DFT results

ωB97X-D3(BJ) gives the product complex of the gas-phase protolysis Rh(EtCp)(cod) + HI → Rh(cod)I + EtCpH (singlet; EtCpH: 1-ethylcyclopentadiene, cod: 1,5-cyclooctadiene) a H–C distance (bond formed in the reaction) of 1.09 Å and a Mayer bond order of the new H–C bond made by the reaction of 0.94.